Ba<sub>2</sub>LaTaO<sub>6</sub> (space group R-3, rhombohedral) by evGW0@r²SCAN -> calculated widest DOS gap near the Fermi level E<sub>F</sub> 5.477 eV, calculated HOMO-LUMO energy gap ΔE<sub>HL</sub> 5.477 eV
Zn<sub>2</sub>VO<sub>4</sub> (space group Imma, orthorhombic) by r²SCAN50 -> calculated widest DOS gap near the Fermi level E<sub>F</sub> 6.854 eV, calculated HOMO-LUMO energy gap ΔE<sub>HL</sub> 6.854 eV, highest spin magnetic moment among all atomic sites 0.867 μB